amorphous sp²-BN, one Cl2 molecule, at the minimum-energy site of one simulation cell, centre 3.02 Å from the closest atom of the guest-free glass, closest contact Cl···N = 2.34 Å by rev-vdW-DF2 on r2SCAN+rVV10 geometries (remark: not checked against measurements; the glass is a bond-switching model; for the intact gas, which may also react with the glass) => insertion energy (from the gas phase, negative when bound) -0.83 eV
bare TiN(100) vs. amorphous SiO2 (4.1 OH nm⁻²), initial uptake of tricarbonyl(trimethylenemethane)ruthenium after the inhibitor acetylacetone (enol) (100 Pa; a layer with a one-molecule gap in each cell wherever it stays), under 10 Pa of precursor by transition-state theory on r2SCAN+rVV10 (no better than guessing on published processes) (remark: this method missed its lab check on sticking probabilities; first steps on ideal surfaces, not a film's selectivity; one patch of a glass that a learned potential made; the limits are for a further step that takes 1 s or no time; the reference surface relaxed to a lower form; the slab has a lower form; this approach missed its lab check on selectivity; uptake on TiN(100) may be too low) => lower limit of log10 of the uptake rate on TiN(100) over that on SiO2 at 250 °C -18.3, lower limit of log10 of the uptake rate on TiN(100) over that on SiO2 at 350 °C -15.5, upper bound of the log10 uptake-rate ratio of TiN(100) to SiO2 at 250 °C -16.8, upper bound of the log10 uptake-rate ratio of TiN(100) to SiO2 at 350 °C -12.2
a-InGaZnO (In:Ga:Zn = 1:1:2), In atom (with a share of the trapped electrons; neighbours O at 2.10, 2.15, 2.19 and 2.31 Å; nearest metal In at 2.80 Å; 2.64 Å from the defect) at interstitial H (charge -1; as a hydroxyl; nearest metals Ga at 2.4 Å, In at 2.6 Å, Zn at 2.9 Å, Ga at 3.1 Å and Ga at 3.3 Å) by r²SCAN (remark: not checked against measurements; a learned potential made the glass; metals trap two of the electrons, and in HSE06 such forms are almost never as stable as charge +1; includes a lasting rearrangement of the glass; without the cell's charged background, about 0.2 eV higher per unit of positive charge; with the core hole its sign may differ) => In 1s binding energy shift in the initial-state approximation, relative to the In mean in the pristine film 0.12 eV, defect-induced initial-state shift in the In 1s binding energy of the same atom 0.34 eV
antiferrodistortive SrTiO3, Al incorporated on the Ti sublattice (AlTi), charge 0, spin 1/2, about C1 symmetry, nucleus: Ti with 6 O at 1.82 to 2.16 Å, 2.16 Å from the atom with the most spin by r2SCAN on HSE06 geometries (remark: this charge is never the stable one; some of the distortion may be the host's own; the sign means little, as η is near 1) => nuclear quadrupole coupling constant C_Q of ⁴⁷Ti 12.0 MHz
La7Pd3 [#186], r2SCAN lattice parameters and atomic positions by r²SCAN => average Fermi velocity 2.10 ×10⁵ m/s
reaction Al(CH3)3* → Al(CH3)2* + CH3* on Al/Sc-terminated Al3Sc(111) precovered with 8.6 Cl per nm², periodic surface cell of 1.16 square nanometres by harmonic transition-state theory on r2SCAN+rVV10//rev-vdW-DF2 (remark: the same calculation in rev-vdW-DF2 missed its lab check on clean surfaces' barriers; may be too fast, as any rise to the separated fragments isn't counted) => log10(k_f/s⁻¹) at 200 °C -1.2, log10(k_f/s⁻¹) at 300 °C 0.8, log10(k_f/s⁻¹) at 400 °C 2.3, log10 of the reactive sticking probability at 300 °C, assuming no blocking by the layer -11.5
fluorinated m-HfO2(-111) (18.3 F/nm²) with adsorbed SO2, non-dissociative adsorption, θ = 0.76 nm⁻² by ωB97M-V//r2SCAN+rVV10 (remark: not checked against measurements; the surface is metastable, as it has a lower form; a bond of the surface opens) => electronic adsorption energy ΔE_ads, exothermic negative -0.73 eV
clean Ru(0001) surface, reaction Hf(NMe2)4 → Hf(NMe2)3* + NMe2* (Hf(NMe2)4 = tetrakis(dimethylamido)hafnium) at a full inhibitor layer of butanethiol (bound by BuSH → C4H9S* + ½ H2; 5.7 per nm²), less one molecule per cell,, 1.57 nm² periodic slab model by optB88-vdW//r2SCAN+rVV10 (remark: not checked against measurements; from a constrained structure, not a true saddle) => transition-state energy relative to the separated reactants 4.19 eV, ΔE‡ (from the adsorbed state) 5.12 eV, shift of the transition-state energy by the inhibitor, inhibited less uninhibited surface, each at its best site 6.75 eV
amorphous Al2O3 with 7.2 OH groups/nm², surface O atom (bonded to 3 Al; accepting an H bond from O; 2.9 Å below the adsorbate-free surface's top heavy atom) beside intact adsorbed SiH2, adsorbed at a surface density of 0.90 × 10¹⁴ per cm² by HSE06 ΔSCF on r2SCAN+rVV10 geometries (remark: its lab check passed, but had no case like this; one small patch, and a learned potential made the glass; the surface is metastable, as it has a lower form; at best metastable, as a reacted form is lower; a bond of the surface opens) => BE(O 1s) relative to E_vac of the surface prior to adsorption (single-line experimental calibration) 535.93 eV, O 1s core-level shift with respect to the substrate line -0.06 eV
HF2⁻-induced Si–Si bond breaking in SiH(OSiH3)2–SiH3 in water (cluster model for native silicon oxide), 3 additional explicit water molecules, 1 M etchant, associative mechanism by ωB97M-V/SMD//B3LYP-D4 (remark: this method missed its lab check; rough, as its top isn't a saddle) => gas-phase electronic component of the free-energy barrier at 25 °C -7.8 kJ mol⁻¹, continuum solvation contribution to the Gibbs energy of activation at 25 °C 2.8 kJ mol⁻¹, zero-point energy contribution to the Gibbs free energy of activation at 25 °C 3.4 kJ mol⁻¹, ΔH‡_thermal (25 °C, excl. ZPE) -0.8 kJ mol⁻¹, −TΔS‡ at 25 °C 57.2 kJ mol⁻¹
Hf(NEt2)4 adsorbed on TiN(111), with a full layer of O in the places of the next N, and H on one O in three, coverage 0.62 per nm², reacted: HfC16H42N4 (with H2 from the surface, on O) by r2SCAN+rVV10 (remark: not checked against measurements; an idealized termination; other products may be lower) => reactive chemisorption energy, gas-phase reference (negative = exothermic) -2.74 eV
a-InGaZnO (In:Ga:Zn = 3:1:1), O atom (of a hydroxyl; neighbours In at 2.13 Å (which has 6 O), In at 2.18 Å (6 O), In at 2.25 Å (6 O); H at 0.975 Å; 0.98 Å from the defect) at interstitial H (charge +1; as a hydroxyl; nearest metals In at 2.4 Å, In at 2.5 Å, In at 2.6 Å, Ga at 3.1 Å and In at 3.1 Å), convolved with a 1 eV broadening function, energies calibrated on the observed peak of ZnO by r2SCAN with a full core hole (remark: not checked against measurements; a learned potential made the glass) => σ_peak (O K-edge absorption, 1st of 2 peaks) 1.69 Mb, σ_abs at O K-edge peak 2 of 2 1.20 Mb
gas-phase reaction Fe(dmap)3 → Fe(dmap)2 + dmap, dmap: 1-dimethylamino-2-propoxo by a collision-limit estimate on ωB97M(2)//PBE0-D3(BJ) (remark: not checked against measurements; a ground state's spin is unsure) => upper-bound log10 k(p→∞) at 200 °C, with k in s⁻¹ -7.9, upper-bound log10 k(p→∞) at 300 °C, with k in s⁻¹ -2.7, upper-bound log10 k(p→∞) at 400 °C, with k in s⁻¹ 0.9
clean W(110) surface, reaction Hf(MeCp)2Me(OMe) → C14H19HfO* + H* (by C-H scission; Hf(MeCp)2Me(OMe) = methoxo(methyl)bis(methylcyclopentadienyl)hafnium) at a full inhibitor layer of acetic acid (bound by AcOH → C2H3O2* + ½ H2; 7.4 per nm²), less one molecule per cell,, A = 1.48 nm², P = 10 Pa by transition-state theory on r2SCAN+rVV10 (remark: not checked against measurements; an unconfirmed saddle; with estimated vibrations) => activation energy of the reaction from the adsorbed state, from the local Arrhenius slope at 250 °C 2.14 eV, log10 of the pre-exponential factor for the reaction from the adsorbed state in s⁻¹ at 250 °C 10.7, log10 of the first-order rate constant for reaction of the adsorbed species, in s⁻¹, at 250 °C -10.0, log10 of the reaction probability at 250 °C -24.6
fluorinated hexagonal La2O3(0001), with 15.0 F per nm², band of the skeletal bend at La bonded to five F and three O (mixed with the antisymmetric La-O stretch of O bonded to three La; the higher in wavenumber of 2 such; one mode per cell), 1.2 nm² cell by PBEsol (remark: such values missed their lab check in r2SCAN+rVV10; one of several forms of this termination) => harmonic frequency 480 cm⁻¹
bare Mo(110), ordered monolayer of the phosphonic acid C4H11O3P (R-PO(OH)2 → RPO3* + H2, R = butyl), 4.09 molecules per nm², 2 per cell by rev-vdW-DF2 (remark: this kind of calculation missed its lab check; such changes were mostly too negative) => change in work function after coating (Δφ) -1.43 eV
amorphous InGaZnO4, Ga atom (bonded to 4 O; 3.82 Å from the defect) at an O vacancy holding one H (charge +1; as H on metal; the missing O was bonded to 3 In and 1 Ga; nearest metals In at 2.1 Å, In at 2.2 Å, Ga at 2.3 Å, In at 2.3 Å and Ga at 3.3 Å) by r²SCAN (remark: not checked against measurements; a learned potential made the glass; without the cell's charged background, about 0.2 eV higher per unit of positive charge; with the core hole its sign may differ) => Ga 1s binding energy shift in the initial-state approximation, relative to the Ga mean in the pristine film -0.09 eV, defect-induced initial-state shift in the Ga 1s binding energy of the same atom 0.00 eV
interstitial H in a stack of amorphous HfO2 between TaN(001) electrodes, 2.1 Å from the electrode's outer plane at interface 1, 8.0×10¹³ per cm² by PBEsol (remark: one site in one model; another form of the defect shifts it differently; only its sign was checked against measurements) => change in the barrier to electrons at the gate electrode (positive when the effective work function goes up) 0.11 eV
C-type Y2O3, As incorporated on the O sublattice (AsO) by r2SCAN with HSE06 band edges (remark: the host's gap may be too narrow; this method missed its lab check) => (+/-) defect level above the top of the valence band 3.41 eV, (+/-) defect level below the bottom of the conduction band 2.25 eV
ordered Hf0.5Zr0.5O2 [#7], La incorporated on the Zr sublattice (LaZr), polar orthorhombic phase, Hf and Zr in alternate (001) planes, charge 0, spin 1/2, about C1 symmetry, nucleus: Zr with 7 O at 2.02 to 2.28 Å, 2.12 Å from the atom with the most spin by HSE06 (remark: a lower, rearranged state exists) => ⁹¹Zr quadrupole coupling constant C_Q 36.9 MHz, electric field gradient asymmetry parameter 0.74, spin density integrated over the atom's Voronoi cell -0.013 electrons, s-projected spin magnetization within the atom's PAW sphere -0.003 electrons, atomic d spin population ρ_d (PAW sphere) -0.010 electrons
process e⁻ + RhI(CO)3 → RhI(CO)2⁻ + CO (DEA, gas phase) by ωB97M-V//ωB97X-D3(BJ) (remark: not checked against measurements) => 0 K thermochemical threshold energy -0.96 eV
initially bare Pd(110), after adsorbing 1.2 Cl per nm², reaction Cl(g) → Cl(surface), 0.86 nm² cell by RPBE//r2SCAN+rVV10 (remark: r2SCAN+rVV10 missed its lab check; its electronic state is in doubt; r2SCAN+rVV10's magnetism here may be an artefact) => coverage-averaged reaction energy, 0 → this coverage -2.83 eV
ion-pair production in the gas phase (e + TeOCl2 → TeOCl⁺ + Cl⁻ + e) by B2GP-PLYP-D3(BJ)//ωB97X-D3(BJ) (remark: not checked against measurements) => 0 K thermochemical threshold energy 8.09 eV
Ge(110), with one H on each top Ge atom, etch step (*Ge)(*GeH)2GeH + HF(g) → (*GeH)2GeHF + *GeH (HF breaking the Ge-Ge back bond), 1.36 nm² cell by transition-state theory on rev-vdW-DF2//r2SCAN+rVV10 (remark: r2SCAN+rVV10 missed its lab check on barriers) => log10(r/s⁻¹) for barrier crossing per vacant site from the gas at 1 Torr and 25 °C -21.2, log10(r/s⁻¹) for barrier crossing per vacant site from the gas at 1 Torr and 250 °C -10.7, log10(r/s⁻¹) for barrier crossing per vacant site from the gas at 1 Torr and 600 °C -5.0, common logarithm of the rate coefficient in s⁻¹ for crossing the barrier from the adsorbed state at 25 °C -14.4
antipolar orthorhombic (Pbca) Hf0.5Zr0.5O2 with Sc on 6.25% of the cation sites, compensating vacancies on 1.56% of the O sites and uncompensated vacancies on 1.56% of the O sites, stress-free, one quasi-random Hf15Zr15Sc2O62 cell by r²SCAN (remark: not checked against measurements) => shortest pseudocubic lattice parameter 5.028 Å, median of the three pseudocubic lattice parameters 5.080 Å, pseudocubic long-axis length 5.240 Å
Ir [#225], complex formed by two interstitial nitrogen atoms, supercell size: 108 sites by r²SCAN (remark: not checked against measurements; the interaction reaches far, so further shells and periodic images may matter; only an order of magnitude, with no vibrational entropy) => log10 of the equilibrium association constant K = [XY]/([X][Y]) in dilute solution at 100 °C (pair and free-solute concentrations per host atom) 4.4, log10 of the equilibrium association constant K = [XY]/([X][Y]) in dilute solution at 400 °C (pair and free-solute concentrations per host atom) 2.4
Yb-doped zinc-blende GaN (16.7% of cations replaced), cell and ions relaxed to zero stress, single Ga40Yb8N48 SQS cell by r2SCAN+rVV10 => Ga effective coordination number 4.0, mean bond distance of Ga to its bonded neighbours 1.958 Å, Yb effective coordination number 4.0, mean bond distance of Yb to its bonded neighbours 2.167 Å, N effective coordination number 3.8, mean bond distance of N to its bonded neighbours 1.978 Å
Ti5Si3 [#193], neutral Ti vacancy defect (VTi), lowest-energy V_Ti site, Δμ_Ti = 0 relative to the elemental phase by r2SCAN+rVV10 on rescaled r2SCAN geometries (remark: not checked against measurements) => formation energy E_f 2.95 eV
P42/nmc-phase Hf0.5Zr0.5O2 whose cation sites are 3.12% Sr and whose O sites are 1.56% vacant, the vacancies compensating the dopant, Zr16Hf15SrO63 SQS supercell, one configuration, matched to the polar phase's (111) plane at 0% biaxial strain, own lowest-energy orientation by r2SCAN+rVV10 => mean Born charge of strontium 2.60 e, mean Born charge of hafnium 5.27 e, mean Born charge of zirconium 5.39 e, mean Born charge of oxygen -2.66 e
hydroxylated α-cristobalite SiO2(101) (single silanols, 4.9 OH/nm²), C atom (bonded to H, 2 C and Mg; one of 7 alike) of intact adsorbed MgCp2, adsorbed at a surface density of 0.61 × 10¹⁴ per cm² by HSE06 ΔSCF on r2SCAN+rVV10 geometries (remark: not checked against measurements; partly dissociated, with a bond stretched by over 18%) => chemical shift of the C 1s binding energy against C with H, 2 C and Mg neighbours in magnesocene vapour -0.49 eV
surface reaction SiCH3* + H* → CH4* + Si* on the Co/Si-terminated CoSi(100) surface by RPBE//rev-vdW-DF2 => activation barrier from reactants adsorbed at infinite separation 1.68 eV
wurtzite GaN, O incorporated on the N sublattice (ON), charge +1, atom: Ga with 3 N at 1.92 Å and 1 O at 2.03 Å, 2.0 Å from the defect by PBEsol ΔSCF on r2SCAN geometries (remark: such values missed their lab check, which had only other elements) => E_B(Ga 2p) − E_B(Ga 2p, perfect crystal) 0.86 eV